Computed values

| crystal | symmetry | expt. | method | result |
|---|---|---|---|---|
| tetragonal La8CoRh5 | I-4 | - | r2SCAN | D(EF) 0.73 per eV per atom |
| trigonal YAgS2 | P3m1 | - | r2SCAN | effective mass of conduction electrons within the a–b plane 0.79 m0; me*[001] 1.9 m0 |
| orthorhombic MgSnF4 | Cmc21 | - | r2SCAN | volume 13.9 A^3/atom |
| triclinic Ca3V2Si3O12 | P-1 | - | r2SCAN+U shifted to the HSE06 gap | absorption threshold for vertical transitions at α = 10 μm⁻¹ 5.52 eV; direct absorption coefficient at 589 nm 0.00 per μm; ideal solar cell efficiency for a 0.5 μm thick absorber with direct absorption only 2.4 % |
| C10H8I3InO2 | P-1 | - | r2SCAN+rVV10 | electric field gradient Vzz at In -15.2 ×10²¹ V/m²; EFG asymmetry parameter η at the In site 0.21; size of the In NMR quadrupolar coupling CQ 284 MHz; highest NQR transition frequency for In 47.1 MHz |
| trigonal La3P2Te | P-3m1 | - | r2SCAN+rVV10 | interband imaginary permittivity ε″ at 0.5 eV 6.9; interband imaginary permittivity ε″ at 0.75 eV 20; interband imaginary permittivity ε″ at 1 eV 4.8; interband imaginary permittivity ε″ at 1.25 eV 2.1; interband imaginary permittivity ε″ at 1.5 eV 1.1; interband imaginary permittivity ε″ at 2 eV 2.8 |
| Ba(BF4)2 | R-3m | - | r2SCAN with spin–orbit coupling | spin-splitting energy ΔE (VB) 0.00 meV; VB spin-splitting coefficient α 0.00 eV Å; energy separation of the spin-split conduction bands 0.00 meV; conduction-band spin-splitting coefficient α 0.00 eV Å |
| monoclinic Na2ZrSnSe4 | P2/m | - | r2SCAN+rVV10 | absorption cross section per unit volume of a small sphere in water from 400 to 700 nm 10 μm²/μm³; absorption cross section per unit volume of a small sphere in water from 700 to 1350 nm 2.0 μm²/μm³ |
| orthorhombic Sc2ZnB6 | Pbam | - | r2SCAN | D(EF) 0.19 per eV per atom |
| double perovskite Sr2CaReO6 | - | - | r2SCAN | site-projected magnetic moment of Re 0.43 μ_B |
| YSc2SnC | P4/mmm | - | r2SCAN | (ρλ)_max (worst transport axis) 22.1 ×10⁻¹⁶ Ω m² |
| LaIrZn | Pnma | - | r2SCAN | minimum Ir–Zn interatomic distance 2.66 Å; minimum La–Ir interatomic distance 3.01 Å |
| perovskite RbVF3 | - | Néel temperature 130 K (cubic perovskite), Curie-Weiss temperature -190 K (cubic perovskite, magnetic susceptibility) | r2SCAN+U | Néel transition temperature 90 K; magnetic ordering temperature in the mean-field approximation 124 K; Curie–Weiss θ -126 K; spin-wave bandwidth 21 meV; speed of the fastest magnons 7.8 km/s |
| Lu2ReC2 | Pnma | - | r2SCAN | mean Bader charge on lutetium atoms 1.71 e; mean Bader charge on rhenium atoms 0.05 e; mean Bader charge on carbon atoms -1.73 e |
| AgAu4Zn8 | Pmm2 | - | r2SCAN | Bader volume averaged over Ag sites 18.1 Å^3; Bader volume averaged over Au sites 20.7 Å^3; Bader volume averaged over Zn sites 13.1 Å^3 |
| orthorhombic Ni6Cu5Si | Cmmm | - | r2SCAN | intraband plasma frequency 4.00 eV; rms electron group velocity at EF 4.72 ×10⁵ m/s; figure of merit ρ0λ 15.3 ×10⁻¹⁶ Ω m²; smallest principal plasma frequency 3.74 eV; maximum plasma energy ħω_p 4.34 eV; ρ0λ along the best axis 12.9 ×10⁻¹⁶ Ω m² |